We ran r2SCAN+rVV10 shifted to the HSE06 gap on LiTlAg2Br6 in R3 and found that its calculated onset–gap separation (E_onset − E_gap) is 0.32 eV, its direct absorption onset at α = 10 μm⁻¹ is 1.97 eV, its linear absorption coefficient (direct transitions, 589 nm) is 13 per μm and its maximum theoretical PV efficiency for a 0.5-micrometer-thick absorber (direct absorption only) is 25.0 %.
When Sr2Ca3Pt4 in P21/c is calculated with DFT-r2SCAN, the NN Pt–Pt separation is 2.71 Å, the Ca–Pt nearest-neighbor distance is 2.92 Å and the Sr–Pt nearest-neighbor distance is 3.17 Å.
We ran r2SCAN+rVV10 on TlCuScSe3 in P21/m and found that its average net Bader charge per Tl atom is 0.63 e, its average net Bader charge per Cu atom is 0.40 e, its average net Bader charge per Sc atom is 1.77 e and its average net Bader charge per Se atom is -0.93 e.
When BaAgZn2 in Cmcm is calculated with DFT-r2SCAN, the wavelength of the reflectance dip is 470 nm and the reflectance at the dip minimum is 53 %.
When TlBa5I5 in C2/m is calculated with r2SCAN+rVV10, the average net Bader charge per Tl atom is -2.25 e, the average net Bader charge per Ba atom is 1.30 e and the average net Bader charge per I atom is -0.85 e.
When Sr3Ca5Mn8O21 in P1 is calculated with r2SCAN+U, the magnetic polarization J is 0.78 T and the P(EF) is 100 %.
When CdPaF6 in Fm-3m is calculated with r2SCAN shifted to the HSE06 gap, the n(0) is 1.42, the electronic part of the relative permittivity (εel) is 2.01, the n at 589 nm is 1.43, the Abbe no. is 62, the direct absorption onset at α = 1 μm⁻¹ is 5.37 eV and the calculated onset–gap separation (E_onset − E_gap) is 2.54 eV.
We ran DFT-r2SCAN on Sc3CuZn2 in P4/mmm and found that its mean interband ε″ (800–2500 nm) is 14.